Calculated properties

[r2SCAN+rVV10] V2AlC(0001) [P6_3/mmc] deposited on GeAsSe(001) [Pnna]: shortest distance across = 2.42 Å, interface dipole = -0.101 eV
[r2SCAN+rVV10] AuSn4(010) [Ccce] deposited on ScN(100) [Fm-3m]: shortest distance across = 2.23 Å, interface dipole = 0.494 eV
[r2SCAN+rVV10] Al(100) [Fm-3m] deposited on Ca4P2O(001) [I4/mmm]: shortest distance across = 2.48 Å, interface dipole = 2.06 eV
[r2SCAN+rVV10] TaC(100) [Fm-3m] deposited on As2Te3(001) [C2/m]: shortest distance across = 2.68 Å, interface dipole = -0.898 eV
[r2SCAN+rVV10] Hf3Ge2(110) [P4/mbm] deposited on CsS(011) [Immm], lattice match 2: shortest distance across = 2.49 Å
[r2SCAN+rVV10] In(101) [I4/mmm] deposited on WN(10-12) [P-6m2], lattice match 4: shortest distance across = 2.81 Å, contact potential = -0.396 eV
[r2SCAN+rVV10] HfSiS(001) [P4/nmm] deposited on Rb2ZnCl4(001) [Pnma]: shortest distance across = 2.94 Å, interface dipole = 1.24 eV
[r2SCAN+rVV10] SrGa4(112) [I4/mmm] deposited on MoTe2(0001) [P6_3/mmc]: shortest distance across = 2.96 Å, interface dipole = -0.341 eV
[r2SCAN+rVV10] CuSe2(010) [Pnnm] deposited on Zn2SiO4(11-20) [R-3]: shortest distance across = 1.92 Å, interface dipole = -1.16 eV
[r2SCAN+rVV10] WC(10-10) [P-6m2] deposited on PbTiO3(100) [P4mm]: shortest distance across = 2.08 Å, interface dipole = 0.713 eV
[r2SCAN+rVV10] Cu(100) [Fm-3m] deposited on HfO2(001) [P4_2/nmc]: shortest distance across = 1.98 Å, interface dipole = 0.287 eV
[r2SCAN+rVV10] P-3m1 TiTe2(0001) on R-3m MgAl2Se4(0001): shortest distance across = 4.02 Å, interface dipole = 0.164 eV
[r2SCAN+rVV10] Ta2N(10-10) [P-31m] deposited on Y2Ti2O7(100) [Fd-3m]: shortest distance across = 1.92 Å, interface dipole = -0.646 eV
[r2SCAN+rVV10] TaNi2(110) [I4/mmm] deposited on SrMg2As2(0001) [P-3m1]: shortest distance across = 2.43 Å, interface dipole = 1.72 eV
[r2SCAN+rVV10] Ta3B2(110) [P4/mbm] deposited on NdRhO3(100) [Pnma]: shortest distance across = 2.03 Å, interface dipole = 0.119 eV
[r2SCAN+rVV10] Pm-3m TiTc(100) on Pmn21 Ag3PS4(100), fit 2: shortest distance across = 2.26 Å, interface dipole = -0.711 eV